Crystal	Space group	System	Method	Remark	top zone-centre optical mode [cm-1]
Ru₃Si	Fm3̄m, No. 225	-	AM05	without LO-TO splitting	253
Ru₂Si	Fm3̄m, No. 225	pressure: 8 GPa	DFT-PBEsol	without LO-TO splitting	427